First-principles data

At the r2SCAN+U level, a (0001) slab of B$_{6}$Ba$_{2}$MnO$_{12}$ (R$\bar{3}$) (top layer Ba, then B$_{3}$O$_{6}$) shows a surface energy per unit area of 0.5 J m-2.

At the DD-RSH-CAM level, the Ta self-interstitial in monoclinic lanthanum orthotantalate (remark: further charges may be stable) shows a (+5/+3) defect level above the top of the valence band of 4.55 eV, a (+5/+3) defect level below the bottom of the conduction band of 1.63 eV, a (+3/+1) defect level above the top of the valence band of 5.15 eV and a (+3/+1) defect level below the bottom of the conduction band of 1.03 eV.

At the r2SCAN level, the (102) surface of ZnSiN2 (I-42d) (ending in N over Zn2Si2N2) shows a surface energy per unit area of 2.4 J m-2.

At the r2SCAN level, a (10$\bar{1}$1) slab of C$_{3}$Ta$_{4}$ (R3m) (top layer Ta, then C and C and, on the other side, top layer Ta, then C, Ta, Ta and C) shows a surface energy averaged over both terminations of 2.70 J m-2 and an average of the principal surface stresses (mean of both faces, tension positive) of 2.8 N/m.